Computed values

crystal & space group & case & method & result \\
\hline
TiCoNi$_2$ & No. 123 & (001) in-plane biaxial strain of -1% & DFT (PBEsol) & N(E) within ~0.2 eV of E$_F$ 0.742 states/eV per atom; average v$_F$ 2.149 10⁵ m/s; electron spin polarization in an energy window around E$_F$ -53.90 %; max. atomic spin moment m$_s$ 0.495 Bohr magnetons; MAE per atom (> 0 for easy axis) 0.003 meV/atom; MCA energy density (+ easy axis, − easy plane) 0.043 MJ/m³ \\
TlBi2 & P6/mmm & - & TPSS & N(E) within ~0.2 eV of E$_F$ 0.474 states/eV per atom; average v$_F$ 10.58 10⁵ m/s \\